Calculated properties

When the B + I system (two neutral atoms in free space) (lowest electronic state found, the interaction energy over the bare nuclei's repulsion) is calculated with scalar-relativistic r²SCAN (remark: not checked against measurements), the screening function Φ(R = 1.8 Å) is -0.00122 and the screening function Φ(R = 2 Å) is -0.00190.
We ran scalar-relativistic r²SCAN on the Cu + Se system (two neutral atoms in free space) (lowest electronic state found, the interaction energy over the bare nuclei's repulsion) (remark: not checked against measurements) and found that its screening function Φ(R = 0.25 Å) is 0.177, its screening function Φ(R = 0.3 Å) is 0.140, its screening function Φ(R = 0.35 Å) is 0.108, its screening function Φ(R = 0.4 Å) is 0.0845, its screening function Φ(R = 0.45 Å) is 0.0676 and its screening function Φ(R = 0.5 Å) is 0.0550.
We ran scalar-relativistic r²SCAN on the Lu + Bi system (two neutral atoms in free space) (lowest electronic state found, the interaction energy over the bare nuclei's repulsion) (remark: not checked against measurements; lacks spin-orbit coupling, which matters here) and found that its screening function Φ(R = 1.2 Å) is 0.00205, its screening function Φ(R = 1.3 Å) is 0.00148, its screening function Φ(R = 1.4 Å) is 0.00107, its screening function Φ(R = 1.5 Å) is 0.000769, its screening function Φ(R = 1.6 Å) is 0.000546 and its screening function Φ(R = 1.8 Å) is 0.000260.
When the As + In system (two neutral atoms in free space) (lowest electronic state found, the interaction energy over the bare nuclei's repulsion) is calculated with scalar-relativistic r²SCAN (remark: not checked against measurements), the screening function Φ(R = 2.2 Å) is -0.000109 and the screening function Φ(R = 2.4 Å) is -0.000175.
When a neutral H atom interacting with a second neutral H atom in vacuum (lowest electronic state found, the interaction energy over the bare nuclei's repulsion) is calculated with scalar-relativistic r²SCAN (remark: not checked against measurements), the screening function Φ(R = 0.25 Å) is 0.268, the screening function Φ(R = 0.3 Å) is 0.171, the screening function Φ(R = 0.35 Å) is 0.0876, the screening function Φ(R = 0.4 Å) is 0.0163, the screening function Φ(R = 0.45 Å) is -0.0442 and the screening function Φ(R = 0.5 Å) is -0.0953.
We ran scalar-relativistic r²SCAN on the B + Ti system (two neutral atoms in free space) (lowest electronic state found, the interaction energy over the bare nuclei's repulsion) (remark: not checked against measurements; r2SCAN's free Ti atom has a configuration that isn't the lowest in CCSD(T)) and found that its screening function Φ(R = 1.2 Å) is 0.00410, its screening function Φ(R = 1.3 Å) is 0.00202, its screening function Φ(R = 1.4 Å) is 0.000533, its screening function Φ(R = 1.5 Å) is -0.000533 and its screening function Φ(R = 1.6 Å) is -0.00128.
When a neutral Au atom interacting with a second neutral Au atom in vacuum (lowest electronic state found, the interaction energy over the bare nuclei's repulsion) is calculated with scalar-relativistic r²SCAN (remark: not checked against measurements), the screening function Φ(R = 0.45 Å) is 0.0408, the screening function Φ(R = 0.5 Å) is 0.0315, the screening function Φ(R = 0.6 Å) is 0.0196, the screening function Φ(R = 0.7 Å) is 0.0128, the screening function Φ(R = 0.8 Å) is 0.00854 and the screening function Φ(R = 0.9 Å) is 0.00580.
When an isolated pair of neutral As and Kr atoms (lowest electronic state found, the interaction energy over the bare nuclei's repulsion) is calculated with scalar-relativistic r²SCAN (remark: not checked against measurements), the screening function Φ(R = 0.7 Å) is 0.0246, the screening function Φ(R = 0.8 Å) is 0.0167, the screening function Φ(R = 0.9 Å) is 0.0119, the screening function Φ(R = 1 Å) is 0.00870, the screening function Φ(R = 1.1 Å) is 0.00645 and the screening function Φ(R = 1.2 Å) is 0.00478.
We ran scalar-relativistic r²SCAN on the F + La system (two neutral atoms in free space) (lowest electronic state found, the interaction energy over the bare nuclei's repulsion) (remark: not checked against measurements) and found that its screening function Φ(R = 0.2 Å) is 0.244, its screening function Φ(R = 0.25 Å) is 0.187, its screening function Φ(R = 0.3 Å) is 0.149, its screening function Φ(R = 0.4 Å) is 0.0974, its screening function Φ(R = 0.45 Å) is 0.0787 and its screening function Φ(R = 0.5 Å) is 0.0642.
We ran scalar-relativistic r²SCAN on the C + Ga system (two neutral atoms in free space) (lowest electronic state found, the interaction energy over the bare nuclei's repulsion) (remark: not checked against measurements) and found that its screening function Φ(R = 0.9 Å) is 0.0154, its screening function Φ(R = 1 Å) is 0.0107, its screening function Φ(R = 1.1 Å) is 0.00705, its screening function Φ(R = 1.2 Å) is 0.00430, its screening function Φ(R = 1.3 Å) is 0.00228 and its screening function Φ(R = 1.4 Å) is 0.000841.
We ran scalar-relativistic r²SCAN on the Ta + Tl system (two neutral atoms in free space) (lowest electronic state found, the interaction energy over the bare nuclei's repulsion) (remark: not checked against measurements; lacks spin-orbit coupling, which matters here) and found that its screening function Φ(R = 1.2 Å) is 0.00194, its screening function Φ(R = 1.3 Å) is 0.00138, its screening function Φ(R = 1.4 Å) is 0.000987, its screening function Φ(R = 1.5 Å) is 0.000704, its screening function Φ(R = 1.6 Å) is 0.000500 and its screening function Φ(R = 1.8 Å) is 0.000242.
We ran scalar-relativistic r²SCAN on the Se + Tl system (two neutral atoms in free space) (lowest electronic state found, the interaction energy over the bare nuclei's repulsion) (remark: not checked against measurements; lacks spin-orbit coupling, which matters here) and found that its screening function Φ(R = 1.8 Å) is 0.000183, its screening function Φ(R = 2 Å) is -2.42e-05 and its screening function Φ(R = 2.2 Å) is -0.000124.
We ran scalar-relativistic r²SCAN on the Cu + Ag system (two neutral atoms in free space) (lowest electronic state found, the interaction energy over the bare nuclei's repulsion) (remark: not checked against measurements) and found that its screening function Φ(R = 0.7 Å) is 0.0217, its screening function Φ(R = 0.8 Å) is 0.0149, its screening function Φ(R = 0.9 Å) is 0.0104, its screening function Φ(R = 1 Å) is 0.00735, its screening function Φ(R = 1.1 Å) is 0.00514 and its screening function Φ(R = 1.2 Å) is 0.00354.
When an isolated pair of neutral V and Lu atoms (lowest electronic state found, the interaction energy over the bare nuclei's repulsion) is calculated with scalar-relativistic r²SCAN (remark: not checked against measurements), the screening function Φ(R = 0.3 Å) is 0.116, the screening function Φ(R = 0.35 Å) is 0.0903, the screening function Φ(R = 0.4 Å) is 0.0701, the screening function Φ(R = 0.45 Å) is 0.0547, the screening function Φ(R = 0.5 Å) is 0.0432 and the screening function Φ(R = 0.6 Å) is 0.0279.
We ran scalar-relativistic r²SCAN on the He + N system (two neutral atoms in free space) (lowest electronic state found, the interaction energy over the bare nuclei's repulsion) (remark: not checked against measurements) and found that its screening function Φ(R = 1.2 Å) is 0.0214, its screening function Φ(R = 1.3 Å) is 0.0209, its screening function Φ(R = 1.4 Å) is 0.0161, its screening function Φ(R = 1.5 Å) is 0.0123, its screening function Φ(R = 1.6 Å) is 0.00923 and its screening function Φ(R = 1.8 Å) is 0.00510.
When the Zr + Tl system (two neutral atoms in free space) (lowest electronic state found, the interaction energy over the bare nuclei's repulsion) is calculated with scalar-relativistic r²SCAN (remark: not checked against measurements; r2SCAN's free Zr atom has a configuration that isn't the lowest in CCSD(T); lacks spin-orbit coupling, which matters here), the screening function Φ(R = 1.8 Å) is 0.000439, the screening function Φ(R = 2 Å) is 0.000197, the screening function Φ(R = 2.2 Å) is 4.97e-05, the screening function Φ(R = 2.4 Å) is -3.52e-05 and the screening function Φ(R = 2.6 Å) is -7.82e-05.
We ran scalar-relativistic r²SCAN on an isolated pair of neutral Li and Se atoms (lowest electronic state found, the interaction energy over the bare nuclei's repulsion) (remark: not checked against measurements) and found that its screening function Φ(R = 1.4 Å) is 0.00334, its screening function Φ(R = 1.5 Å) is 0.00153, its screening function Φ(R = 1.6 Å) is 9.32e-05, its screening function Φ(R = 1.8 Å) is -0.00206 and its screening function Φ(R = 2 Å) is -0.00360.
We ran scalar-relativistic r²SCAN on the Be + Na system (two neutral atoms in free space) (lowest electronic state found, the interaction energy over the bare nuclei's repulsion) (remark: not checked against measurements) and found that its screening function Φ(R = 0.05 Å) is 0.722, its screening function Φ(R = 0.07 Å) is 0.649, its screening function Φ(R = 0.1 Å) is 0.558, its screening function Φ(R = 0.125 Å) is 0.492, its screening function Φ(R = 0.15 Å) is 0.435 and its screening function Φ(R = 0.2 Å) is 0.344.
When the P + Ba system (two neutral atoms in free space) (lowest electronic state found, the interaction energy over the bare nuclei's repulsion) is calculated with scalar-relativistic r²SCAN (remark: not checked against measurements), the screening function Φ(R = 0.6 Å) is 0.0437, the screening function Φ(R = 0.7 Å) is 0.0308, the screening function Φ(R = 0.8 Å) is 0.0224, the screening function Φ(R = 0.9 Å) is 0.0171, the screening function Φ(R = 1 Å) is 0.0133 and the screening function Φ(R = 1.1 Å) is 0.0101.
When the B + Te system (two neutral atoms in free space) (lowest electronic state found, the interaction energy over the bare nuclei's repulsion) is calculated with scalar-relativistic r²SCAN (remark: not checked against measurements), the screening function Φ(R = 0.15 Å) is 0.344, the screening function Φ(R = 0.2 Å) is 0.270, the screening function Φ(R = 0.25 Å) is 0.211, the screening function Φ(R = 0.3 Å) is 0.167, the screening function Φ(R = 0.35 Å) is 0.135 and the screening function Φ(R = 0.4 Å) is 0.111.
When the Ne + Sr system (two neutral atoms in free space) (lowest electronic state found, the interaction energy over the bare nuclei's repulsion) is calculated with scalar-relativistic r²SCAN (remark: not checked against measurements), the screening function Φ(R = 0.5 Å) is 0.0733, the screening function Φ(R = 0.6 Å) is 0.0514, the screening function Φ(R = 0.7 Å) is 0.0351, the screening function Φ(R = 0.8 Å) is 0.0242, the screening function Φ(R = 0.9 Å) is 0.0172 and the screening function Φ(R = 1 Å) is 0.0126.
We ran scalar-relativistic r²SCAN on the Mn + Y system (two neutral atoms in free space) (lowest electronic state found, the interaction energy over the bare nuclei's repulsion) (remark: not checked against measurements) and found that its screening function Φ(R = 1.2 Å) is 0.00317, its screening function Φ(R = 1.3 Å) is 0.00204, its screening function Φ(R = 1.4 Å) is 0.00128, its screening function Φ(R = 1.5 Å) is 0.000751, its screening function Φ(R = 1.6 Å) is 0.000410 and its screening function Φ(R = 1.8 Å) is 9.54e-05.
We ran scalar-relativistic r²SCAN on the He + Pt system (two neutral atoms in free space) (lowest electronic state found, the interaction energy over the bare nuclei's repulsion) (remark: not checked against measurements; lacks spin-orbit coupling, which matters here) and found that its screening function Φ(R = 1.2 Å) is 0.00262, its screening function Φ(R = 1.3 Å) is 0.00156, its screening function Φ(R = 1.4 Å) is 0.000951, its screening function Φ(R = 1.5 Å) is 0.000625, its screening function Φ(R = 1.6 Å) is 0.000481 and its screening function Φ(R = 1.8 Å) is 0.000429.
We ran scalar-relativistic r²SCAN on an isolated pair of neutral Li and Nb atoms (lowest electronic state found, the interaction energy over the bare nuclei's repulsion) (remark: not checked against measurements) and found that its screening function Φ(R = 1.4 Å) is 0.00471, its screening function Φ(R = 1.5 Å) is 0.00332, its screening function Φ(R = 1.6 Å) is 0.00222, its screening function Φ(R = 1.8 Å) is 0.000711, its screening function Φ(R = 2 Å) is -0.000237 and its screening function Φ(R = 2.2 Å) is -0.000819.